Computed values

Formula & Symmetry & Case & Functional & Remark & Result \\
\hline
ordered Ga$_{0.625}$Al$_{0.375}$Te$_{0.375}$Se$_{0.625}$ & P3m1, no. 156 & - & M06-SX & - & theoretical smallest direct gap 1.435 eV \\
MoIrCo & P2$_1$/m, no. 11 & - & DFT-LDA & doubtful: it includes the strain energy of another functional's geometry & E$_{form}$ -0.2 eV atom⁻¹ \\
SnAu2GeP4 & I-42m & - & GGA-PBEsol & - & electronic DOS in a window of about ±0.2 eV centered on the Fermi energy 0.372 states/eV per atom \\
Sr$_2$ScFe$_3$O$_9$ & P$\bar{3}$m1, no. 164 & - & GGA-PBEsol & - & net magnetization 0.6 μB/atom \\
AlBN$_2$ & P2$_1$/m, no. 11 & - & MACE-MPA-0 (machine-learned potential) & doubtful: it includes the strain energy of another functional's geometry & E$_{form}$ -0.1 eV atom⁻¹ \\
MgPb$_5$Se$_6$ & R32, no. 155 & - & r2SCAN meta-GGA & - & strong-absorption edge at α = 10 × 10⁴ cm⁻¹ 2.209 eV; reflectivity at 589 nm 33.68 %; refractive index at 589 nm 3.719; 589 nm extinction coefficient 0.403; refractive index at 193 nm 1.029; 193 nm extinction coefficient 1.624 \\
Ni2AgCu5 & C2/m & +1% uniaxial strain along [001] & HSE06 hybrid DFT & - & net magnetization 0.2 μB/atom \\
VFe$_2$Pt$_2$ & C2/m, no. 12 & uniaxial strain ε = -2% along [010] & PET-OMat-S (machine-learned potential) & - & atomic volume 14 Å3/atom \\
Li$_3$AgLu$_4$Se$_8$ & P$\bar{3}$m1, no. 164 & - & HSE06 hybrid DFT & - & theoretical electronic band gap 2.0 eV \\
La$_4$NbAs$_2$Te & P2/m, no. 10 & using the La$_4$SbAs$_2$Te cell parameters & r2SCAN meta-GGA & - & average nearest-neighbor distance ⟨d$_{NN}$⟩ 3.058 angstrom; average Nb-site bond length (6 nearest neighbors) 3.161 angstrom \\
rock-salt RbH & Fm-3m & - & PBEsol+D3(BJ) & - & ν$_H$ 0.213; speed of sound (longitudinal, polycrystalline) 3.064 km s⁻¹; polycrystalline transverse sound velocity 1.849 km s⁻¹; Debye temperature from elastic wave velocities 210.3 K \\
SnZn7S7Se & P3m1 & - & GGA-PBEsol & doubtful: the gap is so narrow that the bands may be inverted & m$_h$* (harmonic average over directions) 0.569 m₀ \\